| Crystal | System | Method | Remark | Dissociation energy D_0 [eV] |
|---|---|---|---|---|
| gas-phase release of a singly charged sulfur cation from MoOS⁺ to form MoO | - | ωB97M-V//ωB97X-D3(BJ) | not checked against measurements | 6.69 |
| the gas-phase dissociation ReOBr⁻ → ReBr⁻ + O | - | ωB97M-V//ωB97X-D3(BJ) | not checked against measurements; includes a large, rough spin-orbit shift | 6.83 |
| fragmentation of gaseous BBrI⁺ to BBr⁺ and a neutral I atom | - | ωB97M-V//ωB97X-D3(BJ) | not checked against measurements | 4.63 |
| the gas-phase dissociation TaEtCl⁻ → TaEt + Cl⁻ | - | ωB97M-V//ωB97X-D3(BJ) | not checked against measurements; a ground state's spin is unsure | 2.37 |
| AlO + OH⁺ product channel in the gas-phase dissociation of AlO(OH)⁺ | - | ωB97M-V//ωB97X-D3(BJ) | not checked against measurements | 8.15 |
| breakup of the free negative ion V(O)H₃⁻ into VH₃ and O⁻ fragments | - | ωB97M-V//ωB97X-D3(BJ) | not checked against measurements; unsure, as CCSD(T) disagrees | 6.78 |
| fragmentation of gaseous MoF₃Cl₃⁺ to MoF₃Cl₂⁺ and a neutral Cl atom | - | ωB97M-V//ωB97X-D3(BJ) | not checked against measurements | 0.44 |
| gas-phase dissociation SiMe3Et⁺ → SiMe2Et⁺ + CH3 | - | ωB97M-V//ωB97X-D3(BJ) | not checked against measurements | 1.20 |
| gas-phase dissociation ZnCpMe⁺ (rearranged) → ZnMe + Cp⁺ | - | ωB97M-V//ωB97X-D3(BJ) | not checked against measurements | 3.25 |
| gas-phase dissociation MeSO3H⁺ → SO2(OH)⁺ + CH3 | parent molecule: methanesulfonic acid | ωB97M-V//ωB97X-D3(BJ) | not checked against measurements | 2.00 |
| breakup of the free negative ion ZnH(OH)⁻ into Zn(OH) and H⁻ fragments | - | ωB97M-V//ωB97X-D3(BJ) | not checked against measurements; the ion is at best metastable | 2.54 |
| gas-phase dissociation InCpCl2⁺ (rearranged) → InCpCl⁺ (rearranged) + Cl | - | ωB97M-V//ωB97X-D3(BJ) | not checked against measurements | 2.03 |
| dissociation of CuBr⁺ into Cu and Br⁺ in the gas phase | - | ωB97M-V//ωB97X-D3(BJ) | not checked against measurements; includes a large, rough spin-orbit shift | 5.50 |
| gas-phase dissociation In(MeCp)Me2⁺ → InMe2 + MeCp⁺ | - | ωB97M-V//ωB97X-D3(BJ) | not checked against measurements; a ground state's spin is unsure | 3.38 |
| the gas-phase dissociation SiMe(NC4H8)⁺ → Si(NC4H8)⁺ + CH3 | ligand: pyrrolidino | ωB97M-V//ωB97X-D3(BJ) | not checked against measurements | 1.78 |
| the gas-phase dissociation SiH2(SMe)⁺ → SiH2 + SMe⁺ | - | ωB97M-V//ωB97X-D3(BJ) | not checked against measurements | 4.94 |
| the gas-phase dissociation SiH3(hmds)⁺ → SiH3 + hmds⁺ (rearranged) | hmds: bis(trimethylsilyl)amido | ωB97M-V//ωB97X-D3(BJ) | not checked against measurements | 1.88 |
| the gas-phase dissociation HOF⁺ → OF⁺ + H | - | ωB97M-V//ωB97X-D3(BJ) | not checked against measurements | 4.30 |
| the gas-phase dissociation TiF2Cl⁺ → TiF2⁺ + Cl | - | ωB97M-V//ωB97X-D3(BJ) | not checked against measurements | 3.21 |
| gas-phase release of a singly charged iodine cation from TeHI⁺ to form TeH | - | ωB97M-V//ωB97X-D3(BJ) | not checked against measurements | 3.25 |
| the gas-phase dissociation InMeBr2⁺ → InMeBr⁺ + Br | - | ωB97M-V//ωB97X-D3(BJ) | not checked against measurements | 0.66 |
| the gas-phase dissociation GaCl2(NEt2)⁺ → GaCl(NEt2)⁺ + Cl | - | ωB97M-V//ωB97X-D3(BJ) | not checked against measurements | 2.95 |
| gas-phase dissociation Sn(OH)(dmamp)⁻ (rearranged) → Sn(OH)⁻ + dmamp | dmamp: 1-dimethylamino-2-methyl-2-propoxo | ωB97M-V//ωB97X-D3(BJ) | not checked against measurements | 3.43 |
| Ca + F⁻ dissociation channel of gas-phase CaF⁻ | - | ωB97M-V//ωB97X-D3(BJ) | not checked against measurements | 3.01 |
| gas-phase dissociation MoO(acac)⁻ → MoO⁻ + acac | acac: acetylacetonato | ωB97M-V//ωB97X-D3(BJ) | not checked against measurements; spin-contaminated; a ground state's spin is unsure | 4.89 |
| gas-phase dissociation C3F8⁺ → n-C3F7⁺ + F | parent molecule: octafluoropropane | ωB97M-V//ωB97X-D3(BJ) | not checked against measurements | 2.17 |
| the gas-phase dissociation CoBr3⁺ (rearranged) → CoBr2⁺ + Br | - | ωB97M-V//ωB97X-D3(BJ) | not checked against measurements; a ground state's spin is unsure | 1.96 |
| gas-phase dissociation AsMe3⁺ → AsMe2⁺ + CH3 | - | ωB97M-V//ωB97X-D3(BJ) | not checked against measurements | 2.55 |
| gas-phase dissociation GeH2(vinyl)⁻ → GeH2⁻ + C2H3 | - | ωB97M-V//ωB97X-D3(BJ) | not checked against measurements | 3.06 |
| the gas-phase dissociation CCl2Br⁺ → CClBr + Cl⁺ | - | ωB97M-V//ωB97X-D3(BJ) | not checked against measurements | 7.99 |
| gas-phase dissociation GaCl2(OPh)⁺ → GaCl2 + OPh⁺ | - | ωB97M-V//ωB97X-D3(BJ) | not checked against measurements | 3.28 |
| the gas-phase dissociation TeI2⁻ → TeI + I⁻ | - | ωB97M-V//ωB97X-D3(BJ) | not checked against measurements | 1.10 |